Computed values

rev-vdW-DF2//r²SCAN+rVV10 gives the removal of one surface atom as H2O(g) on HCl-adsorbed bixbyite Y2O3(111) (3.1 HCl/nm², initially bare) (1.94 nm² cell) (remark: not checked against measurements; a rebuilt layer, which a real surface needn't reach; an upper bound) a removal energy (at the easiest site found, with any ligands taken from the surface) of 1.77 eV. r²SCAN+rVV10 gives cubic Pb (elemental lead) (No. 225) a cohesive energy of 3.10 eV/atom. Experimentally, it has a cohesive energy of 2.02 eV per atom (heat of atomization). HSE06 gives V_Ga-O_As in zinc-blende gallium monoarsenide (in its lowest form at each charge) a transition level above the valence band top at a hydrostatic volume change of -1.5% (0/-1) of 0.247 eV, a transition level above the valence band top at a hydrostatic volume change of +1.5% (0/-1) of 0.267 eV, a transition level above the valence band top at -2% biaxial strain in the (001) plane in the most favourable orientation (0/-1) of 0.094 eV, a transition level above the valence band top at +2% biaxial strain in the (001) plane in the most favourable orientation (0/-1) of 0.110 eV, a transition level above the valence band top at -1% strain under uniaxial stress along [110] in the most favourable orientation (0/-1) of 0.187 eV and a transition level above the valence band top at +1% strain under uniaxial stress along [110] in the most favourable orientation (0/-1) of 0.238 eV. r²SCAN-D4//PBE0-D3(BJ) predicts that the gas-phase reaction HfCl3I → HfCl2I + Cl (remark: not checked against measurements) has a bond dissociation enthalpy at 298 K of 505.1 kJ/mol. r²SCAN on HSE06 geometries gives the P_Si defect in β-trisilicon tetranitride (charge -2, spin 1/2, about C1 symmetry, nucleus: N with 2 Si at 1.73 Å and 1 P at 1.76 Å, 1.76 Å from the atom with the most spin) (remark: this charge is never the stable one) a quadrupole coupling eQVzz/h of ¹⁴N of -2.90 MHz and a net spin on the atom (in its Voronoi cell) of 0.058 electrons. r²SCAN on r²SCAN+rVV10 geometries predicts that a Cl atom (bonded to 3 W of the surface) of reacted HfCp2Cl2 (split into C10H9ClHf (on W), H (on W) and Cl (on W)) on bare W(110) (coverage 0.88 per nm²) (remark: other products may be lower) has a Bader charge of Cl (ground state) of -0.66 e, a Bader charge of Cl (with the core hole, counting its charge) of -0.14 e and an adsorbate's gain of Bader electrons with the core hole (which overstates the charge transfer) of 0.55. r²SCAN-D4//PBE0-D3(BJ) predicts that the gas-phase reaction As(NEt2)3 + NH3 → As(NH2)(NEt2)2 + HNEt2 (remark: not checked against measurements; the barrier from the reactants' complex may be much higher) has an activation enthalpy at 298 K (one step, from separated reactants) of 114.3 kJ/mol. HSE06 gives Cu_i-N_O in alpha-quartz silicon(IV) oxide (in its lowest form at each charge) (remark: energies and stresses disagree on it; not checked against measurements) a pressure coefficient of the transition level's height above the valence band (+2/+1) of 47 meV/GPa and a pressure coefficient of the transition level's depth below the conduction band (+2/+1) of 58 meV/GPa. transition-state theory with Eckart tunneling on PBE0-D3(BJ)//ωB97X-D3(BJ) predicts that the vapor-phase conversion of Mo(CO)5 into MoH(CH3O)(CO)5 via CH3OH oxidative addition (remark: the same calculation in ωB97M-V missed its lab check on rates; may be far slower at low pressure) has a log10 of the rate constant in cm³ molecule⁻¹ s⁻¹ (100 °C, high-pressure limit) of -28.3, a log10 of the rate constant in cm³ molecule⁻¹ s⁻¹ (200 °C, high-pressure limit) of -25.3, a log10 of the rate constant in cm³ molecule⁻¹ s⁻¹ (300 °C, high-pressure limit) of -23.3 and a log10 of the rate constant in cm³ molecule⁻¹ s⁻¹ (400 °C, high-pressure limit) of -21.8. LAK on r²SCAN geometries gives an O atom (bonded to 2 In, 1 Ga and 1 Zn; 3.22 Å from the defect) at an O vacancy (charge +2; the missing O was bonded to 2 In, 1 Ga and 1 Zn; nearest metals In at 2.3 Å, In at 2.3 Å, Zn at 2.5 Å, Ga at 2.9 Å and In at 3.3 Å) in non-crystalline In–Ga–Zn oxide with [In]:[Ga]:[Zn] = 5:1:3 (remark: such values missed their lab check; a learned potential made the glass; the structure isn't a minimum in HSE06; includes a lasting rearrangement of the glass) a quadrupole coupling C_Q of ¹⁷O of 2.41 MHz. r2SCAN predicts that O_i-As_Ge in alpha-germanium (at the measured lattice, charge +1) has a Bader charge of Ge (one atom 4.8 Å from the defect's centre) of 0.00 e, a Bader charge of Ge (one atom 5.0 Å from the defect's centre) of -0.02 e and a Bader charge of Ge (one atom 5.3 Å from the defect's centre) of 0.00 e. rev-vdW-DF2//r²SCAN+rVV10 gives the reaction [CH3S]* + Ru(EtCp)2 → EtCp* + [CH3S]Ru(EtCp) (Ru(EtCp)2 = bis(ethylcyclopentadienyl)ruthenium) at a full inhibitor layer of methanethiol (bound by MeSH → CH3S* + ½ H2; 6.3 per nm²), less one molecule per cell, on bare Ru(0001) (1.57 nm² cell) (remark: not checked against measurements) a reaction energy (from the separated reactants to the separated products) of 3.73 eV. HSE06 (partly with r²SCAN force constants) + T-matrix and Boltzmann transport gives Ge on C's site in 4H-SiC (P63mc) (4H polytype, hexagonal (h) C site, neutral, 1e20 defects/cm³, averaged over directions) (remark: the same calculation in r2SCAN missed its lab check) a lattice thermal conductivity at 200 K of 310 W/(m K), a lattice thermal conductivity at 400 K of 141 W/(m K) and a lattice thermal conductivity at 600 K of 96.6 W/(m K). TASK on r²SCAN geometries predicts that bulk Ge (Fd-3m) containing N_Ge defects at a site fraction of 0.781% (3.4×10²⁰ cm⁻³) (periodic array of neutral dopants, at the undoped r2SCAN lattice, no spin-orbit coupling, conduction band edge taken at L) (remark: not checked against measurements) has an energy of the conduction valley at Γ relative to the band edge (undoped host) of -0.077 eV, a change on doping in the energy of the conduction valley at Γ relative to the band edge of 0.125 eV, an energy of the conduction valley at 0.81 of the way from Γ to X relative to the band edge (undoped host) of 0.439 eV and a change on doping in the energy of the conduction valley at 0.81 of the way from Γ to X relative to the band edge of 0.042 eV. PBEsol gives CaTiO3 perovskite ((001) film at -3% biaxial strain, space group Pm, pseudocubic axes a ≤ b) (remark: the same calculation in r2SCAN+rVV10 missed its lab check; the cell is polar, so this may be a frozen ferroelectric's response; r2SCAN+rVV10 missed a lab check of how strain shifts anatase's soft mode) a soft-mode frequency along a of 149 cm-1, a soft-mode frequency along b of 153 cm-1, a soft-mode frequency along c of 130 cm-1, a soft-mode share of the ionic permittivity along a of 0.10, a soft-mode share of the ionic permittivity along b of 0.19 and a soft-mode share of the ionic permittivity along c of 0.27. HSE06 + Boltzmann transport with a constant mean free path gives Cu3Au-type Zr3In (r2SCAN structure) (remark: the same calculation in r2SCAN missed its lab check) an ordinary weak-field Hall coefficient at 295 K (negative if electron-like) of 4.11 ×10⁻¹⁰ m³/C. r²SCAN+rVV10 predicts that monoclinic (P21/c) HfO2 with Gd on 6.25% of the cation sites, Ti on 3.12% of the cation sites and compensating vacancies on 1.56% of the O sites (stress-free, one quasi-random Hf29Gd2TiO63 cell) (remark: not checked against measurements) has a mean optical permittivity of 4.58. optB88-vdW//rev-vdW-DF2 gives MoHBr3 adsorbed on Mo(110) (remark: the same calculation in rev-vdW-DF2 missed its lab check; some starts fell apart, so it may be short-lived) a formation energy (against Mo(s), HBr(g) and H2(g)) of -5.98 eV. r²SCAN+rVV10 predicts that the reaction EtSH → SEt* + H* (by S-H scission; EtSH = ethanethiol) on clean Cu(111) (0.88 nm² cell) has a Bader charge of the reacting S atom at the transition state of -0.26 e and a Bader charge of the reacting H atom at the transition state of -0.05 e. r²SCAN+SOC + Boltzmann transport with a constant relaxation time gives hexagonal LiCaPb (No. 187) (r2SCAN structure) (remark: the same calculation in r2SCAN missed its lab check on Hall coefficients for a constant mean free path) an ordinary weak-field Hall coefficient at 295 K (negative if electron-like) (field along a) of 9.60 ×10⁻¹⁰ m³/C, an ordinary weak-field Hall coefficient at 295 K (negative if electron-like) (field along c) of 17.3 ×10⁻¹⁰ m³/C and an ordinary weak-field Hall coefficient at 295 K (negative if electron-like) (averaged over directions) of 12.2 ×10⁻¹⁰ m³/C. HSE06 ΔSCF predicts that a Si atom (bonded to 1 O at 1.61 Å, 2 C at 1.86 to 1.88 Å and 1 Si at 2.17 Å; bonded to the added Si; 0.6 Å into the 4H-SiC from the interface at the Si face (0001) of 4H-SiC) at Si on C's site (charge 0; 1.1 Å into the 4H-SiC from the interface at the Si face (0001) of 4H-SiC) in a stack of SiO2 on the {0001} faces of 4H-SiC (remark: atoms' shifts narrowly missed their lab check; one small model of the interface; the frozen core made Si's shifts 12% too large in test molecules) has a core-level Si 2p binding-energy shift (relative to the same atom without the defect) of -0.73 eV. r²SCAN-D4//ωB97X-D3(BJ) predicts that the gas-phase dissociative electron attachment e⁻ + CH2OMe → CH3OCH + H⁻ (parent molecule: methoxymethyl radical) (remark: not checked against measurements) has a thermochemical threshold energy at 0 K of 3.01 eV. transition-state theory on r²SCAN+rVV10 predicts that the etch step (*Ge)(*Si)SiF2 + HF(g) → (*Ge)SiF3 + *SiH (HF breaking the Si-Si back bond; once the site has reacted with 1 F2) on Si0.5Ge0.5(100)-(2×1):F (one F per dimer atom) (at the Si that starts bonded to F at 1.59, F at 1.59, Si at 2.34 and Ge at 2.38 Å, whose 2.34 Å bond breaks, 1.22 nm² cell) (remark: this method missed its lab check on barriers; one random arrangement of the alloy) has a log10 of the rate of crossing the barrier in s⁻¹ (from the gas at 1 Torr, per free site, 25 °C) of -12.4, a log10 of the rate of crossing the barrier in s⁻¹ (from the gas at 1 Torr, per free site, 250 °C) of -6.1, a log10 of the rate of crossing the barrier in s⁻¹ (from the gas at 1 Torr, per free site, 600 °C) of -2.7, a log10 of the rate constant of crossing the barrier in s⁻¹ (from the adsorbed state, 25 °C) of -10.6, a log10 of the rate constant of crossing the barrier in s⁻¹ (from the adsorbed state, 250 °C) of -0.9 and a log10 of the rate constant of crossing the barrier in s⁻¹ (from the adsorbed state, 600 °C) of 4.4. HSE06-D3//r²SCAN+rVV10 gives C2H4 on the 2×1 reconstructed Si(100) surface terminated by one Cl per dimer atom (coverage 0.85 per nm², reacted: 2 of its C on 1 Si, inserted into a surface bond, and in the surface 1 Si-Si bond opened) (remark: not checked against measurements; other products may be lower) a reactive adsorption energy from the gas (negative if exothermic) of -0.73 eV.